r²SCAN+rVV10 run on monoclinic tantalum tungsten zirconium carbide Ta4WZr2C7 (Cm) finished: N(E) within ~0.4 eV of EF = 0.267 states/eV per atom
LDA run on orthorhombic hafnium titanium vanadium oxide HfTi2VO8 (Cmmm), -1.6% biaxial strain in the (010) plane (remark: doubtful: the average over energy may be far from the value at the Fermi level itself, and can even change the other way) finished: N(E) within ~0.4 eV of EF = 0.290 states/eV per atom, spin polarisation of the electronic states near the Fermi level = 71.92 %
GGA-PBE run on monoclinic TiNb5C3N3 (Cm), -0.8% biaxial strain in the (010) plane finished: N(E) within ~0.4 eV of EF = 0.390 states/eV per atom, energy difference ΔE with respect to the unstrained lattice = 2.608 meV atom⁻¹, average in-plane stress (σxx + σyy)/2 (tensile > 0) = -4.761 GPa
GGA-PBEsol run on tetragonal elemental antimony (P4/mmm) finished: N(E) within ~0.4 eV of EF = 0.513 states/eV per atom
revPBE+D3(BJ) run on trigonal Al3B5Sb8 (P3m1) finished: N(E) within ~0.4 eV of EF = 0.372 states/eV per atom
rev-vdW-DF2 run on cubic copper indium gallium sulfide CuIn4GaS8 (F-43m) finished: N(E) within ~0.4 eV of EF = 0.082 states/eV per atom
GGA-PBE run on monoclinic nickel sulfide Ni5S8 (C2/m), +2% biaxial strain in the (001) plane finished: N(E) within ~0.4 eV of EF = 0.587 states/eV per atom, energy difference ΔE with respect to the unstrained lattice = 4.309 meV atom⁻¹, average in-plane stress (σxx + σyy)/2 (tensile > 0) = 2.281 GPa
LDA run on TaW2ReS8 (P-6m2) finished: N(E) within ~0.4 eV of EF = 0.386 states/eV per atom, largest local magnetic moment (spin contribution) = 0.006 μ_B
LDA run on trigonal intermetallic Ni4Cu5Sn3 (P3m1) finished: N(E) within ~0.4 eV of EF = 0.416 states/eV per atom
PBE+D3(BJ) run on monoclinic Ta2Mo2Se7Te (Pm) finished: N(E) within ~0.4 eV of EF = 0.371 states/eV per atom
rev-vdW-DF2 run on trigonal tin platinum selenide Sn4PtSe10 (P-3m1), +1% uniaxial strain along [11-20] finished: N(E) within ~0.4 eV of EF = 0.170 states/eV per atom, energy difference ΔE with respect to the unstrained lattice = 0.655 meV atom⁻¹, tension-positive uniaxial stress = 0.817 GPa
GGA-PBE run on hexagonal ReSeO6 (P6/mmm) (remark: doubtful) finished: N(E) within ~0.4 eV of EF = 0.192 states/eV per atom
r²SCAN run on trigonal GeSi2C2Sn (P3m1), +1.6% uniaxial strain along [11-20], other dimensions held finished: N(E) within ~0.4 eV of EF = 0.089 states/eV per atom, energy difference ΔE with respect to the unstrained lattice = 2.470 meV atom⁻¹, tension-positive uniaxial stress = 3.208 GPa
GGA-PBEsol run on orthorhombic indium copper oxide InCu3O2 (Cmme) finished: N(E) within ~0.4 eV of EF = 0.237 states/eV per atom
r²SCAN run on monoclinic hafnium tantalum silicide HfTa3Si4 (Pm) finished: N(E) within ~0.4 eV of EF = 0.434 states/eV per atom
WC run on GdFeO3-type lanthanum titanium trioxide, -1.5% biaxial strain in the (001) plane (remark: doubtful: the average over energy may be far from the value at the Fermi level itself, and can even change the other way) finished: N(E) within ~0.4 eV of EF = 0.425 states/eV per atom